First-principles data

Within DFT (PBE), Ca2Y2S5 [C2/m] is found to have a calculated density of 3.01 g cm⁻³, a ΔE vs. competing phases of 55 meV per atom and a cohesive energy per atom of 5.14 eV/atom.